Simulation summary

| compound | space group | system | method | mean atomic volume [Å^3/atom] |
|---|---|---|---|---|
| ordered Ta1.5Nb1.5Sb | R-3, rhombohedral | m/n superlattice, m = 2, n = 2 | PET-OMat-S (machine-learned potential) | 19 |
| ordered Ba0.5Sr0.5Cl2 | Pmmn, orthorhombic | m/n superlattice, m = 2, n = 2 | PET-MAD-S 1.6 (machine-learned potential) | 31 |